formula; symmetry; theory; static relative permittivity; measured
tetragonal K₂HgSnSe₄ (potassium mercury tin selenide); I4̄2m, tetragonal; HSEsol; 10; -
Mg3MnSe4; P-43m; r²SCAN+rVV10, with HSE06's ε∞; 7; -
orthorhombic Lu₃TaO₇ (lutetium tantalum oxide); C222₁, orthorhombic; r²SCANh; 21; -
orthorhombic silver orthothiophosphate; Pmn2₁, orthorhombic; DFT (r2SCAN); 9; -
triclinic La₂Si₃O₉; P1̄, triclinic; r²SCAN0; 8; -
monoclinic Mg₂HgTe₃ (magnesium mercury telluride); Cc, monoclinic; r²SCAN+rVV10; 11; -
cubic In₄GeSe₄; Pa3̄, cubic; r²SCAN+rVV10; 13; -
orthorhombic MgGaF₅ (magnesium gallium fluoride); C222₁, orthorhombic; r²SCAN0; 6; -
ecandrewsite (zinc metatitanate); -; PBE0; 25; static permittivity = 19 (microwave dielectric resonator)
wurtz-stannite Li₂CdGeO₄; -; r²SCANh; 7; -
akimotoite (magnesium metasilicate); R3̄, rhombohedral; DFT (r2SCAN); 9; MgSiO3 (enstatite, Pbca): static permittivity = 8.23
hexagonal K₃Ta₃O₆(BO₃)₂; P6̄2m, hexagonal; r²SCANh; 40; -
monoclinic K₃GdI₆ (potassium gadolinium iodide); C2, monoclinic; r²SCAN+rVV10, with HSE06's ε∞; 5; -
orthorhombic GaAl₂N₃ (gallium aluminum nitride); Cmc2₁, orthorhombic; DFT (r2SCAN); 9; -
orthorhombic Na₂CuP (sodium copper phosphide); Cmcm, orthorhombic; r²SCAN+rVV10; 14; -
GaGeTe; R-3m; DFT (r2SCAN); 11; -
tetragonal distrontium stannate; P4₂/ncm, tetragonal; hybrid DFT (HSE06); 15; -
tetragonal AgCd₂AlS₄ (silver cadmium aluminum sulfide); I4̄2m, tetragonal; r²SCANh; 8; -
KAsTeO6; P312; hybrid DFT (HSE06); 7; -
InAl3As4; P-43m; HSEsol; 11; -
triclinic CuZnW₂O₈ (copper zinc tungsten oxide); P1̄, triclinic; r²SCAN, with HSE06's ε∞; 17; -
orthorhombic K₂ZnSi₂O₆; C222₁, orthorhombic; DFT (r2SCAN); 8; -
K2W(O2)4; R-3c; r²SCANh; 7; -